{"formula": "orthorhombic antimony(III) selenide", "sg": "Pnma, no. 62", "case": "As on the Se site (AsSe), at the 4c position, 5 × Sb at ⟨d⟩ = 3.00 Å", "xc": "DD-RSH-CAM", "nearest-neighbor As-Se distance (charge state +5) [Å]": 2.38, "As dopant offset from the lattice site at q = +5 [Å]": 2.16, "nearest-neighbor As-Sb distance (charge state -1) [Å]": 2.63, "As dopant offset from the lattice site at q = -1 [Å]": 0.08}